Computed values

compound, case, functional, remark, result
elementary step CH3C(CH)C(CH3)CHO* + O* → CH3C(C)C(CH3)CHO* + OH* on Ru(10-15), -, harmonic transition-state theory on optB88-vdW//rev-vdW-DF2, the same calculation in rev-vdW-DF2 missed its lab check on barriers, base-10 logarithm of the per-site forward rate constant in s⁻¹ at 200 °C and unit coverages 1.7; base-10 logarithm of the per-site forward rate constant in s⁻¹ at 300 °C and unit coverages 3.7; base-10 logarithm of the per-site forward rate constant in s⁻¹ at 400 °C and unit coverages 5.2; log10 of the reverse reaction rate per site in s⁻¹ at unit coverages and 300 °C 0.8
bare Ir(111), "F atom (bonded to Ir of the surface) of adsorbed atomic F, coverage 0.98 per nm²", r²SCAN on r²SCAN+rVV10 geometries, -, "Bader charge on F in the ground state -0.58 e; Q_Bader of F (final state, incl. core-hole charge) 0.00 e; change in adsorbate Bader electron population from the ground state to the core-hole state (overestimates electron transfer) 0.42"